Simulation summary

Q: What does LDA give for auricupride (Cu$_{3}$Au)?
A: The isotropic shear modulus is 61.0 GPa, the isotropic Young's modulus is 165 GPa, the isotropic Poisson's ratio is 0.356, the elastic constant C11 is 239 GPa, the elastic constant C12 is 168 GPa and the elastic constant C13 is 168 GPa.
When it is measured, the C11 is 187 GPa (L1_2, single crystal, 298 K) and the C12 is 135 GPa (L1_2, single crystal, 298 K). When Cu3Au (fcc, Fm-3m) is measured, the Young's modulus is 114.74 GPa (polycrystal).